{"compound": "Mg-for-Nb substitution in amorphous Ni60Nb40", "system": "averaged over the different sites", "method": "RPBE on r2SCAN geometries", "remark": "the same calculation in r2SCAN missed its lab check; a learned potential made the glass; only 2 sites gave a value; sites were chosen for an easy hop of the host's atom", "difference in vacancy-mediated diffusion activation energy from Nb self-diffusion, taken as barrier difference less vacancy binding energy [eV]": -0.51}